First-principles data

Ba2ZrSnO6 (P4/mmm) by PBEsol -> volume 14.3 Å³/atom
Al2BaHfO6 (Imm2, no. 44), lattice fixed to that of SrAl2HfO6 by r2SCAN -> computed band gap 4.35 eV
BaO6PbSnTi (Aem2, no. 39) by LAK (remark: doubtful) -> mean electron effective mass 2.15 m_e
Cd2SSe (R3m, no. 160), +3% (0001) biaxial strain, out-of-plane dimension fixed by PBEsol -> computed smallest direct gap 0.541 eV
zinc-blende CTi by LDA -> density 3.951 g/cm³, mean distance to the nearest neighbour 2.014 Å, lattice constant a 4.652 Å, mean distance from the Ti site to its 4 nearest neighbours 2.014 Å; vs expt.: CTi (Fm-3m): density 4.9 g/cm³ (fibre)
Al2MoN4W (P3m1, no. 156) by PET-MAD-S 1.6 (machine-learned potential) -> formation energy -0.83 eV/atom
Pt4Ge3Si3 (Pm) by PBEsol -> volume 16.6 Å³/atom
Co2NiGe6 (P-3m1) by LDA -> formation energy -0.26 eV/atom
GaS, freestanding sheet by HSEsol -> computed band gap 3.23 eV
Mo2S10Sn3 (C2/m, no. 12), uniaxially strained by -2.4% along [010] by rev-vdW-DF2 -> energy relative to the unstrained cell 4.609 meV/atom, uniaxial stress, positive in tension -2.990 GPa
Cd5MgSe5Te (Cm, no. 8) by PET-MAD-S 1.6 (machine-learned potential) -> lowest optical phonon at the zone centre (negative if imaginary) 33.00 cm⁻¹
CdK4P2 (R-3m, no. 166), uniaxially strained by +1.6% along [11-20] by r2SCAN -> mean transverse strain -0.351 %
Cs2I6InSc (Fm-3m, no. 225) by PBEsol -> computed smallest direct gap 1.939 eV
MoSe8W3 (P-6m2, no. 187) by rev-vdW-DF2 -> volume 20.6 Å³/atom
monoclinic Se (P21/c, no. 14) by r²SCAN+D3(BJ) -> shortest distance from Se to its first shell of neighbours 2.335 Å, longest distance from Se to its first shell of neighbours 2.356 Å
double perovskite Ba2O6WZn by GLLB-SC -> hole mass (harmonic mean over directions) 0.903 m_e
Ta4Ti2N3 (C2/m) by MACE-MPA-0 (machine-learned potential) -> lowest optical phonon at the zone centre (negative if imaginary) 109.0 cm⁻¹
BCCa3Mn7 (P-3m1, no. 164) by PBE -> largest spin moment on one atom 3.440 μB
hcp Cu (P63/mmc, no. 194), +1.6% isotropic strain within the (0001) plane by GFN1-xTB (tight binding) -> energy relative to the unstrained cell 2.123 meV/atom, mean in-plane stress, positive in tension 1.598 GPa
GaInS6Sc2 (Cm, no. 8), -2% isotropic strain within the (001) plane by PBE -> computed smallest direct gap 1.702 eV
AgMo (Cmmm, no. 65) by LAK -> density of states within about 0.2 eV of the Fermi level 0.731 states/eV per atom
NiTe, sheet, +3.6% biaxial strain in its plane by PW91+SOC -> density of states within about 0.2 eV of the Fermi level 0.934 states/eV per atom
TiB12C2 (R-3m) by LDA (remark: doubtful: the average over energy may be far from the value at the Fermi level itself, and can even change the other way) -> density of states within about 0.4 eV of the Fermi level 0.259 states/eV per atom
ZrTi7N4 (Amm2), -3% uniaxial strain along [001], other dimensions held by PET-MAD-S 1.6 (machine-learned potential) -> lowest optical phonon at the zone centre (negative if imaginary) 121.6 cm⁻¹